Simulation summary

## amorphous oxide with a metal composition of In:Ga:Zn = 5:1:3, O atom (bonded to 2 In and 2 Zn; 3.25 Å from the defect) at interstitial H (charge -1; as a hydroxyl; nearest metals Ga at 2.3 Å, Zn at 2.4 Å, In at 2.7 Å, Zn at 2.8 Å and In at 2.9 Å)
LAK on r2SCAN geometries results
remark: such values missed their lab check; a learned potential made the glass; it may ionize in a larger cell; metals trap two of the electrons, and in HSE06 such forms are almost never as stable as charge +1; includes a lasting rearrangement of the glass
¹⁷O QCC (C_Q): -2.59 MHz

## amorphous ternary oxide containing gallium and zinc in a mole ratio of 5 to 1, O atom (bonded to 3 Ga at 1.89 to 1.97 Å), pristine, quenched model 4
LAK on r2SCAN geometries results
remark: such values missed their lab check; a learned potential made the glass; the sign means little, as η is near 1
¹⁷O QCC (C_Q): -4.18 MHz